DFT results

Sr2MnWO6 in C2/m; r2SCAN+U shifted to the HSE06 gap; static index of refraction (electronic only) 2.11; high-frequency dielectric constant ε∞ 4.46; n(589 nm) 2.19; optical birefringence (λ → ∞) 0.018; 589 nm birefringence 0.023; Abbe number (νd) 17
PdIr₃Se₈ in C2/m; r2SCAN+rVV10; volume-normalised absorption cross-section of a small spherical particle in water over 400–700 nm 17 μm²/μm³; volume-normalised absorption cross-section of a small spherical particle in water over 700–1350 nm 6.6 μm²/μm³
Li₂LaBiSe₄ in P2/m; r2SCAN with spin–orbit coupling; spin splitting of the valence band 0.00 meV; valence-band spin-splitting strength αv 0.00 eV Å; conduction-band spin splitting 0.00 meV; conduction-band spin-splitting coefficient α 0.00 eV Å
Sr₂YMn₂GaO₇ in Ima2; r2SCAN+U; ΔE to next VB (same spin) 0.00 eV
half-Heusler HfRhBi; DFT-r2SCAN; electron effective mass mn* (density of states) 0.19 m0; conduction band effective density of states Nc at 300 K 2.1e+18 per cm³; energy separation between the two lowest conduction bands 1.86 eV; valence-band hole effective mass 0.44 m0; m*_DOS,h 1.4 m0; valence band effective density of states Nv at 300 K 4.1e+19 per cm³
NiRuSi₂ in P2₁; DFT-HSE06; theoretical band gap 0.00 eV
HfPtCuAl in F-43m; DFT-r2SCAN; N(EF) 0.33 per eV per atom
I-aurous bromide; DFT-HSE06; theoretical band gap 2.45 eV
SrCoZnP in P4/nmm; r2SCAN+rVV10; ωp 5.02 eV; root-mean-square Fermi velocity 6.84 ×10⁵ m/s; ρλ 15.3 ×10⁻¹⁶ Ω m²; smallest principal plasma frequency 2.31 eV; largest principal plasma frequency 5.93 eV; product of bulk resistivity and mean free path (ρ0λ) along the optimal axis 11.4 ×10⁻¹⁶ Ω m²
Pd₆In₅Sn in Cmmm; DFT-r2SCAN; N(EF) with SOC 0.32 per eV per atom
TbNi₄Au in F4̄3m; DFT-r2SCAN; elastic modulus c11 245 GPa; elastic modulus c12 119 GPa; elastic modulus c44 76.1 GPa
Y6Mg23S in Fm-3m; DFT-r2SCAN; imaginary part of the interband dielectric function at 0.5 eV 72; imaginary part of the interband dielectric function at 0.75 eV 75; imaginary part of the interband dielectric function at 1 eV 63; imaginary part of the interband dielectric function at 1.25 eV 44; imaginary part of the interband dielectric function at 1.5 eV 27; imaginary part of the interband dielectric function at 2 eV 21
Sc₂Hf₃Fe₂ in C2/m; DFT-r2SCAN; N(EF) with SOC 0.83 per eV per atom; cohesive energy with SOC 5.05 eV atom⁻¹
GdS₂Br₂ in P1̄; r2SCAN+rVV10 shifted to the HSE06 gap; static index of refraction (electronic only) 2.09; high-frequency dielectric constant ε∞ 4.37; n(589 nm) 2.24; optical birefringence (λ → ∞) 0.252; 589 nm birefringence 0.391; E_onset (direct absorption, α = 1/μm) 2.47 eV
C₄H₁₀N₂O₁₀Zn in C2/c; r2SCAN+rVV10 shifted to the HSE06 gap; static index of refraction (electronic only) 1.61; high-frequency dielectric constant ε∞ 2.58; n(589 nm) 1.62; optical birefringence (λ → ∞) 0.108; 589 nm birefringence 0.114; Abbe number (νd) 54
K₂CuP₂O₇ in P4̄2₁m; r2SCAN+U; number of electrons in occupied 2p states per O atom 5.1; oxygen 2p band centre (filled states only, valence band top at zero) -2.73 eV
manganese(II) metaphosphate (MnP₂O₆) in C2/c; r2SCAN+U shifted to the HSE06 gap; static index of refraction (electronic only) 1.63; high-frequency dielectric constant ε∞ 2.66; n(589 nm) 1.64; optical birefringence (λ → ∞) 0.045; 589 nm birefringence 0.047; Abbe number (νd) 73; vs experiment: MnP2O6 (amorphous): refractive index = 1.577 (at 546.06 nm, melt-quenched glass)
CsNaSnBr₆ in P312; r2SCAN+rVV10; Vzz at the Cs nucleus -4.97 ×10²¹ V/m²; quadrupole asymmetry parameter for cesium 0.00; Cs quadrupolar coupling magnitude 0.412 MHz; maximum cesium nuclear quadrupole resonance (NQR) frequency 0.088 MHz; Vzz at the Na nucleus 0.26 ×10²¹ V/m²; quadrupole asymmetry parameter for sodium 0.00
Sc₃Pd₂Zn in P4/mmm; DFT-r2SCAN; heat of formation -0.75 eV atom⁻¹
Ba₂MnSe₂F₂ in P4̄m2; DFT-r2SCAN; B/G 1.95; longitudinal sound velocity vL 4.04 km/s; speed of sound (transverse waves) 2.23 km/s; average sound velocity 2.48 km/s; θ_Debye 256 K; minimum lattice thermal conductivity κ_min 0.57 W m⁻¹ K⁻¹
gold(II) sulfate (AuSO₄) in Pbca; r2SCAN+rVV10; B/G 2.10; longitudinal sound velocity vL 2.70 km/s; speed of sound (transverse waves) 1.46 km/s; average sound velocity 1.62 km/s; θ_Debye 199 K; minimum lattice thermal conductivity κ_min 0.53 W m⁻¹ K⁻¹
Ag₂PbNpCl₈ in P1̄; r2SCAN+rVV10; effective mass mn* for electrons 6° away from the a axis 29 m0
Sr2Cu3Ga5 in P-4m2; DFT-r2SCAN; unscreened intraband plasma energy 4.91 eV; lowest principal unscreened plasma frequency 2.37 eV; lowest plasmon energy 12.53 eV; −Re(ε)/Im(ε) at a wavelength of 633 nm 0.45; solar energy absorption of an opaque layer 35 %; visible light transmittance of a 10 nm film 21 %
MgCoSn₂V₃(PO₄)₆ in P1; r2SCAN+U; effective mass of holes at an angle of 14° to [101̄] 36 m0
NaTl₂US₄ in P2/m; r2SCAN+rVV10; total magnetic moment per atom 0.00 μB/atom
diindium trisulfide (In₂S₃) in Imm2; r2SCAN with spin–orbit coupling; spin splitting of the valence band 0.00 meV; conduction-band spin splitting 0.00 meV
Hf₂Zn₃Al in P6₃/mmc; DFT-r2SCAN; unscreened intraband plasma energy 3.91 eV; lowest plasmon energy 14.90 eV; solar energy absorption of an opaque layer 43 %; visible light transmittance of a 10 nm film 26 %; hyperbolic window width 0.00 eV; average imaginary part of the interband relative permittivity (800–2500 nm) 38
C4H6EuN3O7 in P3221; r2SCAN+rVV10; valence band effective density of states Nv at 300 K 6.3e+20 per cm³; ΔE to next VB (same spin) 0.06 eV; energy separation between the spin-up and spin-down valence-band maxima 0.04 eV
Sr₈Rh₃Ag₂ in Cmmm; DFT-r2SCAN; number of electrons in occupied 4d states per Rh atom 9.1; occupied Rh 4d band centre relative to EF -1.38 eV; number of electrons in occupied 4d states per Ag atom 9.9; occupied Ag 4d band centre relative to EF -5.06 eV
AgIn3Bi in P21/m; r2SCAN+rVV10; unscreened intraband plasma energy 5.85 eV; lowest principal unscreened plasma frequency 4.69 eV; lowest plasmon energy 10.98 eV; −Re(ε)/Im(ε) at a wavelength of 633 nm 0.96; solar energy absorption of an opaque layer 20 %; visible light transmittance of a 10 nm film 13 %
orthorhombic dysprosium orthochromite; r2SCAN+U; B/G 1.97; longitudinal sound velocity vL 6.65 km/s; speed of sound (transverse waves) 3.66 km/s; average sound velocity 4.08 km/s; θ_Debye 547 K; minimum lattice thermal conductivity κ_min 1.6 W m⁻¹ K⁻¹
Sr3Au11 in Immm; DFT-r2SCAN; elastic modulus c44 22.2 GPa; elastic modulus c55 25.9 GPa; elastic modulus c66 21.4 GPa